Calculated properties

crystal; symmetry; theory; result
ScHfSi2; Amm2; DFT-r2SCAN; bulk modulus B0 132 GPa
Pd2W2Mo3N3; P3m1; DFT-r2SCAN; net magnetic moment μ 0.0 μ_B/atom